Relaxed structures from a DFT study of the reaction SiMe3(NHSiMe3) → SiMe3* + NHSiMe3* (dissociative adsorption) on bare Si(100), with buckled dimers (p(2×2))

They can include metastable forms, forms that only their symmetry keeps from distorting, and reference structures, such as a clean host or a free molecule. Many lattices were held, and may come from another functional. Learned potentials proposed many of the starting structures, and made any amorphous part.

A slab (6 C, 35 H, 1 N and 58 Si atoms), relaxed in r2SCAN+rVV10 with the first 32 atoms held:
100
Lattice="10.8715 0 0 0 10.8715 0 0 0 27.5" pbc="T T F"
H 0.814 0.797 6.007
H 6.227 0.815 6
H 1.92 1.904 6.007
H 7.338 1.927 6
H 3.515 3.532 6.007
H 8.969 3.509 6
H 4.622 4.638 6.007
H 10.08 4.62 6
H 6.25 6.233 6.007
H 0.791 6.251 6
H 7.356 7.339 6.007
H 1.903 7.362 6
H 3.533 8.945 6
H 8.951 8.968 6.007
H 4.644 10.056 6
H 10.057 10.074 6.007
Si 0 0 6.928
Si 5.436 0 6.928
Si 2.718 2.718 6.928
Si 8.154 2.718 6.928
Si 0 5.436 6.928
Si 5.436 5.436 6.928
Si 2.718 8.154 6.928
Si 8.154 8.154 6.928
Si 4.077 1.359 8.287
Si 9.513 1.359 8.287
Si 1.359 4.077 8.287
Si 6.795 4.077 8.287
Si 4.077 6.795 8.287
Si 9.513 6.795 8.287
Si 1.359 9.513 8.287
Si 6.795 9.513 8.287
Si 5.483 2.673 9.635
Si 10.822 2.771 9.647
Si 2.708 5.44 9.65
Si 8.16 5.432 9.648
Si 0.036 8.104 9.634
Si 5.397 8.198 9.641
Si 2.731 10.863 9.632
Si 8.145 0.011 9.651
Si 1.35 1.385 10.884
Si 4.124 4.064 10.903
Si 6.782 6.829 10.914
Si 9.521 9.467 10.904
Si 6.823 1.361 11.098
Si 9.48 4.105 11.109
Si 1.348 6.758 11.089
Si 4.057 9.539 11.08
Si 2.738 2.715 12.211
Si 5.47 5.429 12.233
Si 0.017 10.856 12.179
Si 8.166 8.138 12.271
Si 2.7 8.143 12.444
Si 5.448 0.009 12.479
Si 8.134 2.754 12.535
Si 10.832 5.445 12.54
Si 9.654 1.314 13.684
Si 4.121 1.521 13.742
Si 1.34 3.9 13.726
Si 4.174 6.775 13.679
Si 1.219 9.489 13.705
Si 6.68 4.193 13.826
Si 9.454 6.938 13.842
Si 6.75 9.361 13.757
Si 2.087 0.644 14.415
Si 3.375 4.743 14.449
Si 8.826 10.143 14.444
Si 7.535 6.118 15
Si 0.495 2.159 15.098
Si 5.745 7.734 15.145
Si 4.968 3.215 15.18
Si 10.45 8.627 15.193
H 8.372 2.847 15.578
H 10.679 5.089 15.927
C 8.3 2.853 16.666
H 7.801 9.187 16.702
H 7.255 2.659 16.933
H 8.911 2.022 17.037
C 10.592 4.977 17.012
N 7.752 5.78 16.953
H 6.81 5.385 17.09
H 0.453 4.221 17.31
Si 8.89 4.411 17.469
H 10.864 5.932 17.461
H 6.288 9.124 17.618
C 7.357 8.919 17.663
Si 7.738 7.183 18.211
H 10.089 7.874 18.316
H 7.822 9.573 18.413
H 5.425 6.691 18.88
C 9.413 7.369 19.014
C 8.689 4.031 19.293
H 9.91 6.486 19.408
C 6.395 6.643 19.387
H 9.429 3.253 19.52
H 7.705 3.585 19.474
H 6.521 5.638 19.793
H 9.247 8.059 19.851
H 8.835 4.841 20.005
H 6.352 7.342 20.229

A slab (6 C, 35 H, 1 N and 58 Si atoms), relaxed in r2SCAN+rVV10 with the first 32 atoms held:
100
Lattice="10.8715 0 0 0 10.8715 0 0 0 27.5" pbc="T T F"
H 0.814 0.797 6.007
H 6.227 0.815 6
H 1.92 1.904 6.007
H 7.338 1.927 6
H 3.515 3.532 6.007
H 8.969 3.509 6
H 4.622 4.638 6.007
H 10.08 4.62 6
H 6.25 6.233 6.007
H 0.791 6.251 6
H 7.356 7.339 6.007
H 1.903 7.362 6
H 3.533 8.945 6
H 8.951 8.968 6.007
H 4.644 10.056 6
H 10.057 10.074 6.007
Si 0 0 6.928
Si 5.436 0 6.928
Si 2.718 2.718 6.928
Si 8.154 2.718 6.928
Si 0 5.436 6.928
Si 5.436 5.436 6.928
Si 2.718 8.154 6.928
Si 8.154 8.154 6.928
Si 4.077 1.359 8.287
Si 9.513 1.359 8.287
Si 1.359 4.077 8.287
Si 6.795 4.077 8.287
Si 4.077 6.795 8.287
Si 9.513 6.795 8.287
Si 1.359 9.513 8.287
Si 6.795 9.513 8.287
Si 8.145 0.007 9.648
Si 5.479 2.68 9.637
Si 10.824 2.766 9.643
Si 2.703 5.447 9.644
Si 8.17 5.421 9.644
Si 0.036 8.111 9.64
Si 5.397 8.195 9.639
Si 2.727 10.863 9.64
Si 1.335 1.381 10.896
Si 4.107 4.069 10.899
Si 6.782 6.814 10.897
Si 9.522 9.476 10.915
Si 6.825 1.357 11.086
Si 9.495 4.096 11.111
Si 1.355 6.765 11.09
Si 4.058 9.531 11.086
Si 2.727 2.72 12.21
Si 5.473 5.416 12.218
Si 8.177 8.108 12.243
Si 0 10.865 12.22
Si 5.439 0.019 12.47
Si 8.144 2.73 12.521
Si 10.855 5.446 12.533
Si 2.697 8.151 12.468
Si 4.094 1.518 13.732
Si 1.364 3.919 13.745
Si 4.171 6.754 13.686
Si 6.837 9.422 13.702
Si 1.207 9.497 13.739
Si 9.668 1.358 13.751
Si 6.687 4.148 13.775
Si 9.448 6.901 13.819
Si 2.054 0.668 14.445
Si 3.427 4.694 14.485
Si 8.898 10.167 14.499
Si 7.63 5.945 15.026
Si 5.931 7.654 14.957
Si 0.494 2.228 15.165
Si 5.025 3.158 15.181
Si 10.443 8.579 15.202
H 10.837 5.152 16.156
H 3.18 9.557 16.308
H 8.541 2.619 16.351
H 4.568 10.662 16.417
N 7.845 5.658 16.722
C 4.063 9.82 16.901
Si 5.201 8.342 17.086
C 10.675 5.16 17.239
H 6.996 5.879 17.232
H 3.328 6.726 17.292
C 8.563 2.87 17.417
H 0.007 6.178 17.589
H 0.537 4.479 17.68
Si 8.928 4.684 17.682
H 7.229 9.652 17.661
H 7.573 2.632 17.823
H 9.302 2.217 17.892
H 4.797 6.001 17.944
C 4.234 6.937 17.871
H 3.716 10.159 17.884
C 6.687 8.82 18.123
H 7.395 7.995 18.236
H 3.919 7.215 18.883
H 6.369 9.143 19.12
C 8.572 5.113 19.465
H 7.52 4.933 19.712
H 8.795 6.162 19.68
H 9.172 4.498 20.143

A slab (6 C, 35 H, 1 N and 58 Si atoms), relaxed in r2SCAN+rVV10 with the first 32 atoms held:
100
Lattice="10.8715 0 0 0 10.8715 0 0 0 27.5" pbc="T T F"
H 0.814 0.797 6.007
H 6.227 0.815 6
H 1.92 1.904 6.007
H 7.338 1.927 6
H 3.515 3.532 6.007
H 8.969 3.509 6
H 4.622 4.638 6.007
H 10.08 4.62 6
H 6.25 6.233 6.007
H 0.791 6.251 6
H 7.356 7.339 6.007
H 1.903 7.362 6
H 3.533 8.945 6
H 8.951 8.968 6.007
H 4.644 10.056 6
H 10.057 10.074 6.007
Si 0 0 6.928
Si 5.436 0 6.928
Si 2.718 2.718 6.928
Si 8.154 2.718 6.928
Si 0 5.436 6.928
Si 5.436 5.436 6.928
Si 2.718 8.154 6.928
Si 8.154 8.154 6.928
Si 4.077 1.359 8.287
Si 9.513 1.359 8.287
Si 1.359 4.077 8.287
Si 6.795 4.077 8.287
Si 4.077 6.795 8.287
Si 9.513 6.795 8.287
Si 1.359 9.513 8.287
Si 6.795 9.513 8.287
Si 5.464 2.689 9.642
Si 10.841 2.749 9.646
Si 8.169 5.413 9.63
Si 2.696 5.463 9.642
Si 0.043 8.117 9.636
Si 5.398 8.185 9.65
Si 2.734 10.86 9.639
Si 8.141 0.012 9.652
Si 1.353 1.368 10.914
Si 4.06 4.058 10.902
Si 6.777 6.772 10.902
Si 9.546 9.498 10.908
Si 6.792 1.347 11.09
Si 9.492 4.093 11.081
Si 1.381 6.807 11.099
Si 4.063 9.537 11.092
Si 2.721 2.713 12.242
Si 5.39 5.425 12.229
Si 8.156 8.127 12.195
Si 0.054 10.835 12.24
Si 5.422 0.021 12.51
Si 8.142 2.72 12.485
Si 10.853 5.453 12.466
Si 2.7 8.213 12.516
Si 9.632 1.323 13.704
Si 1.389 4.013 13.699
Si 4.229 6.839 13.698
Si 6.827 9.365 13.691
Si 3.907 1.387 13.769
Si 6.675 4.121 13.759
Si 9.541 6.958 13.751
Si 1.308 9.649 13.821
Si 7.461 6.211 14.45
Si 8.917 10.108 14.407
Si 3.201 5.03 14.719
Si 0.648 2.098 14.845
Si 4.765 3.286 14.922
Si 2.318 0.417 15.246
Si 5.878 7.754 15.158
Si 10.498 8.601 15.175
H 6.901 1.004 15.303
H 8.286 3.556 16.141
C 6.865 0.774 16.371
H 6.097 0.006 16.523
H 7.831 0.339 16.658
H 4.336 1.868 16.728
N 4.838 2.773 16.827
H 1.612 3.521 16.963
C 7.745 3.676 17.084
H 7.277 4.665 17.08
H 2.106 5.212 17.185
Si 6.54 2.286 17.373
C 2.133 4.217 17.632
H 8.487 3.665 17.889
H 5.019 5.8 17.86
Si 3.832 3.651 18.127
H 1.552 4.249 18.563
C 4.856 5.095 18.684
H 3.155 1.428 18.963
H 5.83 4.825 19.098
C 6.652 1.785 19.164
H 7.694 1.462 19.287
H 6.019 0.93 19.41
C 3.501 2.356 19.434
H 4.303 5.631 19.463
H 6.474 2.583 19.886
H 4.328 2.117 20.097
H 2.673 2.719 20.052

A slab (6 C, 35 H, 1 N and 58 Si atoms), relaxed in r2SCAN+rVV10 with the first 32 atoms held:
100
Lattice="10.8715 0 0 0 10.8715 0 0 0 27.5" pbc="T T F"
H 0.814 0.797 6.007
H 6.227 0.815 6
H 1.92 1.904 6.007
H 7.338 1.927 6
H 3.515 3.532 6.007
H 8.969 3.509 6
H 4.622 4.638 6.007
H 10.08 4.62 6
H 6.25 6.233 6.007
H 0.791 6.251 6
H 7.356 7.339 6.007
H 1.903 7.362 6
H 3.533 8.945 6
H 8.951 8.968 6.007
H 4.644 10.056 6
H 10.057 10.074 6.007
Si 0 0 6.928
Si 5.436 0 6.928
Si 2.718 2.718 6.928
Si 8.154 2.718 6.928
Si 0 5.436 6.928
Si 5.436 5.436 6.928
Si 2.718 8.154 6.928
Si 8.154 8.154 6.928
Si 4.077 1.359 8.287
Si 9.513 1.359 8.287
Si 1.359 4.077 8.287
Si 6.795 4.077 8.287
Si 4.077 6.795 8.287
Si 9.513 6.795 8.287
Si 1.359 9.513 8.287
Si 6.795 9.513 8.287
Si 5.477 2.678 9.642
Si 10.835 2.756 9.641
Si 8.156 5.42 9.643
Si 2.697 5.46 9.641
Si 0.029 8.124 9.645
Si 5.405 8.175 9.649
Si 2.742 10.859 9.63
Si 8.145 0.01 9.65
Si 1.352 1.363 10.893
Si 4.088 4.066 10.893
Si 6.778 6.79 10.941
Si 9.52 9.495 10.933
Si 6.816 1.347 11.097
Si 9.484 4.089 11.079
Si 1.367 6.792 11.091
Si 4.072 9.532 11.071
Si 2.724 2.722 12.201
Si 0.036 10.857 12.227
Si 5.423 5.386 12.265
Si 8.164 8.127 12.26
Si 8.182 2.695 12.509
Si 10.839 5.446 12.47
Si 2.715 8.193 12.472
Si 5.466 10.84 12.486
Si 9.722 1.347 13.742
Si 3.996 1.402 13.676
Si 1.289 3.904 13.683
Si 4.248 6.881 13.711
Si 6.774 4.155 13.774
Si 9.482 6.903 13.764
Si 6.81 9.344 13.779
Si 1.264 9.567 13.756
Si 3.245 4.92 14.302
Si 8.896 10.149 14.422
Si 2.113 0.612 14.813
Si 4.854 3.27 14.829
Si 7.596 6.045 14.857
Si 10.456 8.591 15.115
Si 5.89 7.688 15.24
Si 0.456 2.297 15.25
H 7.367 1.63 15.363
H 4.908 10.669 16.211
C 7.493 1.931 16.405
H 7.861 2.963 16.422
H 3.838 2.238 16.625
H 3.209 6.11 16.633
N 4.657 2.864 16.721
H 8.284 1.302 16.832
H 1.955 4.822 16.765
C 5.189 0.029 17.243
C 2.799 5.313 17.262
Si 5.961 1.703 17.4
H 5.896 10.126 17.558
H 6.416 4.962 17.837
Si 4.067 4.136 17.931
H 4.287 10.8 17.855
H 2.383 5.81 18.151
C 5.556 5.096 18.503
H 5.318 6.164 18.479
H 2.132 2.96 18.857
C 6.439 2.039 19.173
C 3.155 3.123 19.212
H 7.094 2.907 19.26
H 3.587 2.146 19.429
H 7.034 1.162 19.457
H 5.866 4.835 19.516
H 5.634 2.13 19.9
H 3.089 3.674 20.156

A slab (6 C, 35 H, 1 N and 58 Si atoms), relaxed in r2SCAN+rVV10 with the first 32 atoms held:
100
Lattice="10.8715 0 0 0 10.8715 0 0 0 27.5" pbc="T T F"
H 0.814 0.797 6.007
H 6.227 0.815 6
H 1.92 1.904 6.007
H 7.338 1.927 6
H 3.515 3.532 6.007
H 8.969 3.509 6
H 4.622 4.638 6.007
H 10.08 4.62 6
H 6.25 6.233 6.007
H 0.791 6.251 6
H 7.356 7.339 6.007
H 1.903 7.362 6
H 3.533 8.945 6
H 8.951 8.968 6.007
H 4.644 10.056 6
H 10.057 10.074 6.007
Si 0 0 6.928
Si 5.436 0 6.928
Si 2.718 2.718 6.928
Si 8.154 2.718 6.928
Si 0 5.436 6.928
Si 5.436 5.436 6.928
Si 2.718 8.154 6.928
Si 8.154 8.154 6.928
Si 4.077 1.359 8.287
Si 9.513 1.359 8.287
Si 1.359 4.077 8.287
Si 6.795 4.077 8.287
Si 4.077 6.795 8.287
Si 9.513 6.795 8.287
Si 1.359 9.513 8.287
Si 6.795 9.513 8.287
Si 8.128 0.027 9.63
Si 5.47 2.681 9.628
Si 2.695 5.447 9.636
Si 0.038 8.108 9.63
Si 2.724 0 9.656
Si 10.836 2.759 9.654
Si 8.178 5.415 9.653
Si 5.407 8.19 9.651
Si 1.351 1.398 10.944
Si 4.067 4.039 10.881
Si 6.773 6.786 10.919
Si 9.513 9.497 10.861
Si 6.812 1.368 11.082
Si 9.512 4.09 11.121
Si 1.361 6.768 11.088
Si 4.076 9.543 11.094
Si 5.446 5.349 12.201
Si 8.215 8.108 12.202
Si 10.859 10.841 12.194
Si 2.736 2.732 12.287
Si 5.431 0.055 12.497
Si 8.119 2.741 12.514
Si 0.017 5.436 12.544
Si 2.722 8.148 12.457
Si 9.627 1.339 13.711
Si 4.133 6.659 13.664
Si 1.222 9.503 13.7
Si 6.887 9.467 13.692
Si 4.145 1.578 13.833
Si 1.451 3.983 13.804
Si 6.677 4.156 13.789
Si 9.462 6.897 13.774
Si 2.085 0.677 14.406
Si 6.261 7.332 14.357
Si 8.96 10.129 14.502
Si 0.48 2.196 15.037
Si 3.325 4.891 15.005
Si 7.794 5.816 15.098
Si 10.512 8.522 15.191
Si 5.098 3.216 15.318
H 3.128 8.661 15.653
H 4.845 8.536 16.047
H 10.63 4.731 16.273
H 1.787 6.209 16.258
C 3.841 8.539 16.475
H 2.774 2.453 16.688
N 2.591 5.716 16.674
H 3.762 9.438 17.096
C 10.817 4.713 17.348
H 5.645 5.916 17.471
Si 3.475 7.079 17.574
C 2.57 2.836 17.685
H 10.198 3.912 17.764
Si 1.732 4.487 17.805
H 10.458 5.664 17.762
H 1.923 2.108 18.188
H 3.523 2.887 18.225
C 5.013 6.319 18.27
H 1.243 7.604 18.591
H 5.601 7.085 18.789
C 2.292 7.774 18.853
H 2.432 8.858 18.877
H 4.814 5.511 18.978
C 1.854 4.845 19.64
H 2.458 7.394 19.86
H 2.86 5.047 20.012
H 1.182 5.627 19.988
H 1.533 3.904 20.105

A slab (6 C, 35 H, 1 N and 58 Si atoms), relaxed in r2SCAN+rVV10 with the first 32 atoms held:
100
Lattice="10.8715 0 0 0 10.8715 0 0 0 27.5" pbc="T T F"
H 0.814 0.798 6.007
H 6.227 0.815 6
H 1.92 1.904 6.007
H 7.338 1.927 6
H 3.515 3.532 6.007
H 8.969 3.509 6
H 4.622 4.638 6.007
H 10.08 4.62 6
H 6.25 6.233 6.007
H 0.791 6.251 6
H 7.356 7.339 6.007
H 1.903 7.362 6
H 3.533 8.945 6
H 8.951 8.968 6.007
H 4.644 10.056 6
H 10.057 10.074 6.007
Si 0 0 6.928
Si 5.436 0 6.928
Si 2.718 2.718 6.928
Si 8.154 2.718 6.928
Si 0 5.436 6.928
Si 5.436 5.436 6.928
Si 2.718 8.154 6.928
Si 8.154 8.154 6.928
Si 4.077 1.359 8.287
Si 9.513 1.359 8.287
Si 1.359 4.077 8.287
Si 6.795 4.077 8.287
Si 4.077 6.795 8.287
Si 9.513 6.795 8.287
Si 1.359 9.513 8.287
Si 6.795 9.513 8.287
Si 5.483 2.678 9.632
Si 10.824 2.77 9.647
Si 2.699 5.446 9.648
Si 8.16 5.43 9.648
Si 0.039 8.108 9.635
Si 5.396 8.197 9.64
Si 2.73 10.862 9.632
Si 8.149 0.005 9.652
Si 1.342 1.376 10.888
Si 4.108 4.062 10.891
Si 6.769 6.817 10.913
Si 9.522 9.459 10.913
Si 6.828 1.364 11.086
Si 9.489 4.109 11.109
Si 1.347 6.767 11.098
Si 4.057 9.538 11.08
Si 2.734 2.709 12.202
Si 5.437 5.426 12.228
Si 0.006 10.859 12.198
Si 8.162 8.116 12.265
Si 5.447 0.022 12.461
Si 8.145 2.75 12.524
Si 2.701 8.152 12.459
Si 10.83 5.457 12.551
Si 9.685 1.364 13.713
Si 4.115 1.515 13.732
Si 1.389 3.937 13.712
Si 4.202 6.824 13.712
Si 6.814 9.42 13.708
Si 1.209 9.491 13.723
Si 6.653 4.158 13.775
Si 9.415 6.92 13.868
Si 2.081 0.648 14.426
Si 3.427 4.775 14.463
Si 8.858 10.199 14.469
Si 7.464 6.039 14.997
Si 0.537 2.216 15.108
Si 5.817 7.814 15.101
Si 4.987 3.185 15.187
Si 10.425 8.632 15.193
H 10.524 5.142 15.627
H 8.221 2.578 15.841
C 10.446 5.194 16.713
H 6.758 4.644 16.758
H 4.492 6.133 16.759
C 8.433 2.671 16.909
N 7.473 5.384 16.896
H 10.458 6.254 16.998
H 7.937 8.402 17.041
H 0.468 4.717 17.129
H 9.207 1.942 17.161
H 7.514 2.403 17.445
Si 8.944 4.381 17.421
C 4.784 6.38 17.782
H 4.296 7.327 18.032
C 7.484 8.177 18.01
Si 6.622 6.529 18.084
H 6.772 8.979 18.225
H 4.38 5.601 18.441
H 8.279 8.217 18.764
H 10.141 3.609 19.311
C 9.285 4.294 19.251
H 9.605 5.241 19.69
H 8.486 3.869 19.857
C 6.741 5.941 19.858
H 6.423 4.904 19.994
H 7.704 6.083 20.345
H 6.01 6.563 20.391

A slab (6 C, 35 H, 1 N and 58 Si atoms), relaxed in r2SCAN+rVV10 with the first 32 atoms held:
100
Lattice="10.8715 0 0 0 10.8715 0 0 0 27.5" pbc="T T F"
H 0.814 0.797 6.007
H 6.227 0.815 6
H 1.92 1.904 6.007
H 7.338 1.927 6
H 3.515 3.532 6.007
H 8.969 3.509 6
H 4.622 4.638 6.007
H 10.08 4.62 6
H 6.25 6.233 6.007
H 0.791 6.251 6
H 7.356 7.339 6.007
H 1.903 7.362 6
H 3.533 8.945 6
H 8.951 8.968 6.007
H 4.644 10.056 6
H 10.057 10.074 6.007
Si 0 0 6.928
Si 5.436 0 6.928
Si 2.718 2.718 6.928
Si 8.154 2.718 6.928
Si 0 5.436 6.928
Si 5.436 5.436 6.928
Si 2.718 8.154 6.928
Si 8.154 8.154 6.928
Si 4.077 1.359 8.287
Si 9.513 1.359 8.287
Si 1.359 4.077 8.287
Si 6.795 4.077 8.287
Si 4.077 6.795 8.287
Si 9.513 6.795 8.287
Si 1.359 9.513 8.287
Si 6.795 9.513 8.287
Si 8.143 0.006 9.645
Si 5.477 2.678 9.643
Si 10.827 2.768 9.639
Si 2.707 5.444 9.646
Si 8.17 5.421 9.641
Si 0.038 8.11 9.645
Si 5.395 8.198 9.635
Si 2.727 10.864 9.642
Si 1.337 1.386 10.894
Si 4.097 4.059 10.91
Si 6.777 6.814 10.887
Si 9.516 9.478 10.915
Si 6.82 1.346 11.09
Si 9.5 4.099 11.102
Si 1.373 6.77 11.094
Si 4.06 9.531 11.087
Si 10.862 0.005 12.206
Si 2.718 2.713 12.235
Si 5.461 5.426 12.208
Si 8.162 8.111 12.238
Si 5.437 0.005 12.487
Si 8.147 2.729 12.501
Si 0.002 5.443 12.522
Si 2.72 8.152 12.485
Si 9.659 1.369 13.738
Si 6.688 4.15 13.732
Si 4.199 6.75 13.718
Si 6.815 9.384 13.725
Si 1.227 9.535 13.714
Si 4.101 1.51 13.763
Si 1.355 3.92 13.772
Si 9.469 6.909 13.778
Si 2.038 0.708 14.469
Si 3.426 4.694 14.497
Si 8.871 10.18 14.463
Si 7.734 5.859 14.994
Si 5.993 7.586 15.015
Si 10.436 8.622 15.127
Si 0.444 2.25 15.198
Si 5.048 3.169 15.176
H 3.484 9.84 16.157
H 0.363 6.09 16.328
N 8.162 5.216 16.543
H 2.751 8.263 16.494
H 7.539 4.451 16.793
C 3.46 9.007 16.871
H 0.501 4.448 16.987
Si 5.182 8.305 17.105
H 6.186 10.565 17.132
C 0.208 5.476 17.221
Si 9.311 5.544 17.821
H 3.068 9.393 17.819
H 7.341 9.391 17.78
C 6.286 9.671 17.758
H 4.37 6.093 17.871
H 9.185 8.019 17.871
H 0.88 5.859 17.997
C 5.085 6.828 18.255
H 6.049 6.324 18.36
H 9.216 3.21 18.646
C 9.023 7.216 18.598
H 5.99 9.946 18.777
H 8.014 7.318 19.007
C 9.027 4.196 19.081
H 4.745 7.138 19.249
H 9.733 7.378 19.417
H 8.002 4.208 19.465
H 9.7 4.314 19.935

A slab (6 C, 35 H, 1 N and 58 Si atoms), relaxed in r2SCAN+rVV10 with the first 32 atoms held:
100
Lattice="10.8715 0 0 0 10.8715 0 0 0 27.5" pbc="T T F"
H 0.814 0.797 6.007
H 6.227 0.815 6
H 1.92 1.904 6.007
H 7.338 1.927 6
H 3.515 3.532 6.007
H 8.969 3.509 6
H 4.622 4.638 6.007
H 10.08 4.62 6
H 6.25 6.233 6.007
H 0.791 6.251 6
H 7.356 7.339 6.007
H 1.903 7.362 6
H 3.533 8.945 6
H 8.951 8.968 6.007
H 4.644 10.056 6
H 10.057 10.074 6.007
Si 0 0 6.928
Si 5.436 0 6.928
Si 2.718 2.718 6.928
Si 8.154 2.718 6.928
Si 0 5.436 6.928
Si 5.436 5.436 6.928
Si 2.718 8.154 6.928
Si 8.154 8.154 6.928
Si 4.077 1.359 8.287
Si 9.513 1.359 8.287
Si 1.359 4.077 8.287
Si 6.795 4.077 8.287
Si 4.077 6.795 8.287
Si 9.513 6.795 8.287
Si 1.359 9.513 8.287
Si 6.795 9.513 8.287
Si 8.143 0.01 9.643
Si 5.476 2.677 9.636
Si 10.835 2.759 9.648
Si 8.163 5.425 9.644
Si 2.701 5.451 9.639
Si 0.048 8.106 9.636
Si 5.395 8.19 9.648
Si 2.73 10.861 9.643
Si 1.359 1.385 10.914
Si 4.088 4.058 10.887
Si 6.767 6.795 10.916
Si 9.537 9.485 10.889
Si 6.809 1.345 11.087
Si 9.497 4.105 11.094
Si 1.376 6.779 11.099
Si 4.051 9.528 11.094
Si 2.71 2.755 12.235
Si 5.388 5.442 12.227
Si 8.152 8.15 12.215
Si 0.004 10.869 12.209
Si 5.428 0.008 12.487
Si 8.147 2.725 12.486
Si 0.002 5.438 12.511
Si 2.72 8.152 12.511
Si 9.657 1.357 13.716
Si 4.053 1.496 13.746
Si 6.672 4.129 13.732
Si 6.79 9.368 13.723
Si 1.412 3.977 13.756
Si 4.178 6.739 13.758
Si 9.529 6.967 13.76
Si 1.198 9.508 13.752
Si 1.987 0.702 14.46
Si 7.458 6.195 14.467
Si 8.834 10.186 14.463
Si 3.13 5.018 14.998
Si 0.443 2.284 15.136
Si 4.859 3.335 15.055
Si 5.858 7.72 15.151
Si 10.409 8.63 15.22
H 7.363 1.005 15.765
H 8.456 3.788 16.332
H 10.835 5.822 16.389
H 2.407 8.172 16.367
N 5.257 2.989 16.698
C 7.294 0.877 16.853
H 6.601 0.053 17.046
Si 2.36 5.785 17.121
H 8.287 0.608 17.228
H 4.472 3.155 17.317
H 0.324 4.381 17.342
C 0.521 5.453 17.255
C 2.705 7.622 17.265
C 8.059 3.765 17.353
H 3.769 7.813 17.434
Si 6.696 2.504 17.55
H 7.711 4.773 17.604
H 8.901 3.525 18.01
H 0.119 5.956 18.141
H 2.136 8.037 18.106
H 2.962 3.859 18.612
C 3.195 4.928 18.571
H 4.281 5.057 18.554
C 6.217 2.337 19.343
H 5.413 1.606 19.473
H 2.823 5.371 19.502
H 5.879 3.289 19.763
H 7.07 1.999 19.939

A slab (6 C, 35 H, 1 N and 58 Si atoms), relaxed in r2SCAN+rVV10 with the first 32 atoms held:
100
Lattice="10.8715 0 0 0 10.8715 0 0 0 27.5" pbc="T T F"
H 0.814 0.797 6.007
H 6.227 0.815 6
H 1.92 1.904 6.007
H 7.338 1.927 6
H 3.515 3.532 6.007
H 8.969 3.509 6
H 4.622 4.638 6.007
H 10.08 4.62 6
H 6.25 6.233 6.007
H 0.791 6.251 6
H 7.356 7.339 6.007
H 1.903 7.362 6
H 3.533 8.945 6
H 8.951 8.968 6.007
H 4.644 10.056 6
H 10.057 10.074 6.007
Si 0 0 6.928
Si 5.436 0 6.928
Si 2.718 2.718 6.928
Si 8.154 2.718 6.928
Si 0 5.436 6.928
Si 5.436 5.436 6.928
Si 2.718 8.154 6.928
Si 8.154 8.154 6.928
Si 4.077 1.359 8.287
Si 9.513 1.359 8.287
Si 1.359 4.077 8.287
Si 6.795 4.077 8.287
Si 4.077 6.795 8.287
Si 9.513 6.795 8.287
Si 1.359 9.513 8.287
Si 6.795 9.513 8.287
Si 8.144 0.01 9.642
Si 5.476 2.678 9.635
Si 10.836 2.759 9.648
Si 8.164 5.425 9.644
Si 2.7 5.452 9.639
Si 0.048 8.106 9.635
Si 5.395 8.19 9.648
Si 2.73 10.861 9.643
Si 1.357 1.384 10.913
Si 4.087 4.058 10.886
Si 6.766 6.794 10.916
Si 9.536 9.485 10.889
Si 6.81 1.346 11.086
Si 9.5 4.107 11.095
Si 1.376 6.78 11.1
Si 4.051 9.527 11.093
Si 2.708 2.755 12.232
Si 5.386 5.442 12.227
Si 8.153 8.15 12.215
Si 0.005 10.867 12.209
Si 5.429 0.008 12.484
Si 8.15 2.726 12.485
Si 0.003 5.44 12.514
Si 2.72 8.152 12.511
Si 9.659 1.357 13.714
Si 4.057 1.5 13.739
Si 6.677 4.133 13.728
Si 6.792 9.371 13.72
Si 1.415 3.978 13.756
Si 4.176 6.739 13.76
Si 9.532 6.973 13.764
Si 1.202 9.51 13.753
Si 1.993 0.705 14.456
Si 7.46 6.201 14.466
Si 8.835 10.188 14.465
Si 4.869 3.333 15.048
Si 3.136 5.013 15.002
Si 0.447 2.281 15.133
Si 5.858 7.725 15.146
Si 10.414 8.636 15.226
H 7.372 0.952 15.771
H 8.501 3.749 16.253
H 10.858 5.904 16.368
H 2.392 8.153 16.546
N 5.282 2.97 16.684
C 7.327 0.863 16.865
H 6.641 0.044 17.101
Si 2.364 5.73 17.14
H 8.329 0.608 17.23
H 0.277 4.396 17.241
C 0.513 5.463 17.22
H 4.48 3.038 17.3
C 8.092 3.769 17.269
C 2.768 7.544 17.373
Si 6.737 2.511 17.519
H 7.737 4.786 17.473
H 3.846 7.711 17.451
H 8.929 3.564 17.945
H 0.11 5.927 18.128
H 2.291 7.907 18.291
H 2.865 3.702 18.521
C 3.121 4.766 18.565
H 4.208 4.87 18.608
C 6.292 2.387 19.326
H 5.48 1.67 19.485
H 2.711 5.153 19.506
H 5.973 3.351 19.732
H 7.15 2.048 19.913
